DFT results

Mo2Ti2CN3 (space group R3m, No. 160) by r²SCAN => ΔH_f -1.00 eV per atom
CdPbSi (space group P6_3/mmc, No. 194) by LDA (remark: doubtful: it includes the strain energy of another functional's geometry) => ΔH_f 0.41 eV per atom
ScNaInHg (space group P4/nmm) by r²SCAN => ΔH_f -0.31 eV per atom
PbLa3As3S (space group P-6m2, No. 187) by MACE-MPA-0 (machine-learned potential) => ΔH_f -1.10 eV per atom
HfNbO4 (space group P-4m2, No. 115) by PBE => ΔH_f -2.91 eV per atom
nickel disilicide (space group I4/mcm, No. 140) by PBEsol => ΔH_f -0.34 eV per atom [expt.: NiSi2 (Fm-3m): formation enthalpy -94.2 kJ/mol, or -0.325 eV/atom (298 K)]
strontium hafnate (space group P4/mbm, No. 127) by LDA (remark: doubtful: it includes the strain energy of another functional's geometry) => ΔH_f -3.70 eV per atom [expt.: SrHfO3 (monoclinic): formation enthalpy -1783.6 kJ/mol (298 K)]
InGaSb2 (space group P3m1, No. 156) by PET-OMat-S (machine-learned potential) => ΔH_f -0.10 eV per atom